{"formula": "SrPb2Cd2S3F4", "sg": "C2", "xc": "G₀W₀@r2SCAN (with r2SCAN's spin-orbit coupling added)", "calculated lowest direct G₀W₀ quasiparticle gap including SOC [eV]": 3.45, "calculated minimum direct gap minus fundamental gap from G0W0 with spin-orbit coupling [eV]": 0.14}
{"formula": "Ag2Hg2SiSeS4", "sg": "P1", "xc": "G₀W₀@r2SCAN (with r2SCAN's spin-orbit coupling added)", "calculated lowest direct G₀W₀ quasiparticle gap including SOC [eV]": 1.55, "calculated minimum direct gap minus fundamental gap from G0W0 with spin-orbit coupling [eV]": 0.15}